DFT results

gas-phase dissociation ZnEt(SMe) → ZnEt + SMe; CCSD(T)//ωB97X-D3(BJ) (remark: not checked against measurements); bond dissociation energy at 0 K: 3.42 eV
AlCl3 adsorbed on GaN(0001), with three F for every four top Ga atoms, coverage 0.95 per nm², intact; RPBE-D3//r2SCAN+rVV10 (remark: not checked against measurements; partly dissociated, with a bond stretched by over 18%; the slab has an unscreened polarization field; counts from the monomer, though the vapour can be largely dimers; at best metastable, as a reacted form is lower in r2SCAN+rVV10; a bond of the surface opens); adsorbate binding energy E_b (more negative = stronger binding): -2.80 eV
amorphous mixed oxide of indium, gallium and zinc in the atomic proportions 1:1:4, O atom (of those within 4 Å) whose 1s level changes most at an O vacancy holding one H (charge -1; with two electrons trapped on metals); LAK ΔSCF on r2SCAN geometries (remark: not checked against measurements; a learned potential made the glass; most sites may ionize in a larger cell; some sites include a lasting rearrangement of the glass; most sites are probably less stable than at charge +1); O 1s binding energy shift scatter (1σ, 12 sites): 0.56 eV
the gas-phase dissociative electron attachment e⁻ + Si(OMe)3(OPh) → Si(OMe)3⁻ + OPh; PBE0-D3(BJ)//ωB97X-D3(BJ) (remark: not checked against measurements); E_th (thermochemical, 0 K): 3.04 eV
a shorted capacitor of tetragonal (P4mm) PbTiO3 (001) between Ir-ended IrAl(001) electrodes, 16 cation planes thick, ending in TiO2 below and PbO above, CsCl-type IrAl strained to fit the film, abrupt single-domain model, polarized away from the top interface; PBEsol on r2SCAN+rVV10 geometries (remark: the same calculation in HSE06 missed its lab check; the electrode is strained by up to 8.3%; carriers spilled into the film in r2SCAN+rVV10, so barriers and fields reflect a pinned band edge, not the interface); electron barrier Φ_e at the interface with negative bound polarization charge: 0.54 eV; electron Schottky barrier height with polarization pointing toward the interface: -0.24 eV; Φ_p (P pointing away from the interface): 1.12 eV; Φ_p (P pointing toward the interface): 1.91 eV
wurtzite GaN containing 16.7 at.% gadolinium relative to total cations, (0001) film, +1% biaxial strain, one Ga40Gd8N48 SQS; r2SCAN+rVV10; volumetric mass density: 6.534 g/cc; effective polar phonon frequency normal to the c axis: 499 cm-1; effective polar phonon frequency (∥ c): 448 cm-1
MgCp2 adsorbed on bare bixbyite In2O3(111), molecular adsorbate, areal density 0.56 nm⁻²; HSE06-D3//r2SCAN+rVV10 (remark: not checked against measurements; partly dissociated, with a bond stretched by over 18%); adsorbate binding energy E_b (more negative = stronger binding): -2.08 eV
Si-Si bond oxidation by peracetic acid in water (Si cluster model Si(SiH3)F2-SiH3), stepwise oxidative pathway, 1 M etchant, 3 added explicit waters; ωB97M-V/SMD//B3LYP-D4 (remark: this method missed its lab check); Gibbs energy change ΔG for forming the prereaction complex from the separated reactants at 25 °C: 23.2 kJ/mol; Gibbs free energy difference ΔG at 25 °C of transition state 1 (Si-O formation accompanied by H transfer) with respect to the sum of the isolated reactants: 35.6 kJ/mol; free energy of the adduct intermediate relative to the isolated reactants at 25 °C: 28.5 kJ/mol; G_rel of TS2 (Si–O formation, Si–Si and O–O scission, 25 °C, zero at isolated reactants): 58.2 kJ/mol; G_rel of the product complex (25 °C, reference: infinitely separated reactants): -535.2 kJ/mol
gaseous CF2Cl2; PBE0-D3(BJ); total dipole moment: 0.43 D; energy of the highest-lying occupied molecular orbital: -9.46 eV; calculated HOMO/LUMO gap, ΔE_H-L: 8.53 eV; ZPE correction to the electronic energy: 34.7 kJ/mol; S°_298: 301 J/(mol K); harmonic frequency of the strongest IR band: 902 cm-1
SiH2F2/IrSi(011), Si-terminated, axes b < a < c; detailed balance with unit sticking on optB88-vdW//rev-vdW-DF2 (remark: the same calculation in rev-vdW-DF2 missed its lab check on binding energies; some starts fell apart, so it may be short-lived); desorption rate constant at 200 °C, log10(k/s⁻¹): 12.1; desorption rate constant at 300 °C, log10(k/s⁻¹): 12.5; desorption rate constant at 400 °C, log10(k/s⁻¹): 12.8
rocksalt MgO, Zr_Mg, minimum-energy configuration at every charge state; HSE06 (remark: the supercell may bias an open shell's anisotropy; not checked against measurements); lowest principal elastic dipole moment at charge 0 (positive sign: defect expands the lattice): 9.8 eV; intermediate eigenvalue of the elastic dipole tensor in charge state 0 (positive for lattice expansion): 9.8 eV; largest principal value of the elastic dipole tensor in charge state 0 (positive for lattice expansion): 12.7 eV
dehydrated a-SiO2 (strained, exposed Si sites, 1.4 free OH nm⁻²), C atom (bonded to 3 H and C; one of 4 alike) of intact adsorbed SiH3(NiPr2), surface coverage 0.69 nm⁻²; PBEsol ΔSCF on r2SCAN+rVV10 geometries (remark: its lab check passed, but had no case like this; one small patch, and a learned potential made the glass; the surface is metastable, as it has a lower form; at best metastable, as a reacted form is lower); C 1s binding energy (referenced to the vacuum level of the adsorbate-free surface, calibrated to one measured line): 290.48 eV
the gas-phase dissociation NiPr2⁺ (rearranged) → CH3CHNCH(CH3)2 + CH3⁺, parent molecule: diisopropylaminyl radical; ωB97M-V//ωB97X-D3(BJ) (remark: not checked against measurements); ΔE of dissociation at 0 K: 5.43 eV
bare cubic TaN(100), distorted, 1.54 nm² supercell; r2SCAN+rVV10 (remark: a structure isn't fully relaxed; the ideal slab's distortion is peculiar to this cell); work function φ: 3.34 eV
adsorbate-free Mo (110) facet, surface Mo atom (bonded to 10 Mo, and to Cl and Sn of the adsorbate; 0.1 Å above the adsorbate-free surface's top heavy atom; one of 3 alike) beside reacted SnCl4 (split into Sn (on Mo) and 4 × Cl (on Mo)), surface coverage 0.89 nm⁻²; PBEsol ΔSCF on r2SCAN+rVV10 geometries (remark: its lab check passed, but had no case like this; other products may be lower); Mo 3d5/2 core-level binding energy relative to E_F (calibrated against one experimental peak): 227.81 eV; Mo 3d5/2 BE shift from the substrate signal: -0.08 eV
amorphous mixed oxide of indium, gallium and zinc in the atomic proportions 1:1:2, O atom (bonded to 2 In, 1 Ga and 1 Zn; 3.90 Å from the defect) at interstitial H (charge +1; as a hydroxyl; nearest metals Ga at 2.4 Å, Ga at 2.6 Å, In at 2.8 Å, Zn at 3.1 Å and In at 3.3 Å); HSE06 on r2SCAN geometries (remark: such values missed their lab check; a learned potential made the glass); ¹⁷O quadrupole coupling C_Q (eQV_zz/h): -3.92 MHz
Al3Zr (space group I4/mmm), Zr–vacancy pair on the Al sublattice, D0_23 structure; PBEsol (remark: not checked against measurements); binding energy E_b (energy released on pairing) for Al vacancy and Zr on Al's site: 0.11 eV
the reaction chain-C6* → CCCCC* + C* on Si-terminated TaSi2(10-12), chain-C6: a chain of bare carbon atoms; harmonic transition-state theory on r2SCAN+rVV10//rev-vdW-DF2 (remark: the same calculation in rev-vdW-DF2 missed its lab check on barriers; the surface itself rearranges); log10 of the forward rate coefficient in s⁻¹ at 200 °C: -7.2; log10 of the forward rate coefficient in s⁻¹ at 300 °C: -3.6; log10 of the forward rate coefficient in s⁻¹ at 400 °C: -1.1; log10 of the reverse rate constant in s⁻¹ at 300 °C, per site at unit coverages: 3.6
gas-phase EI fragmentation pathway WSF + e⁻ → WS + F⁺ + 2e⁻; PBE0-D3(BJ)//ωB97X-D3(BJ) (remark: not checked against measurements; a ground state's spin is unsure); E_th (thermochemical, 0 K): 23.56 eV
the gas-phase ion-pair formation e⁻ + MoF3(NH2) → MoF2(NH2)⁺ + F⁻ + e⁻; CCSD(T)//ωB97X-D3(BJ) (remark: not checked against measurements); E_th (thermochemical, 0 K): 9.59 eV
hydrogenated amorphous carbon (a-C:H) with 36% H (modelled as C96H54), one Kr atom; r2SCAN+rVV10 (remark: not checked against measurements; the glass is a bond-switching model); binding energy at the deepest site in the host (free gas as zero, negative if bound, median across 5 cells): -0.30 eV; ZPE-corrected solution energy at the most stable site (relative to the free gas, negative if bound, median of 5 cells): -0.28 eV
gas-phase reaction YCp2(iBu) → YCp2 + iBu; ωB97M(2)//PBE0-D3(BJ) (remark: not checked against measurements); bond dissociation enthalpy at 298 K: 286.0 kJ/mol
reaction Ni(iPr-dad)* → Ni* + iPr-dad* on Ni(111), iPr-dad: 1,4-diisopropyl-1,4-diazabutadiene; r2SCAN+rVV10//rev-vdW-DF2 (remark: this method puts whole depositions too far uphill); reaction energy at infinite separation of the adsorbed species: 0.24 eV
SiHF2* dissociation to SiHF* and F* on Mo/Si-terminated t-MoSi2(110); rev-vdW-DF2; F-Si bond length in the transition state (breaking bond): 2.96 Å; magnitude of the TS imaginary frequency with the slab atoms held fixed: 28 cm-1; net adsorbate charge at the transition state from Bader analysis: -0.83 e; ΔZPE‡ (forward): -0.02 eV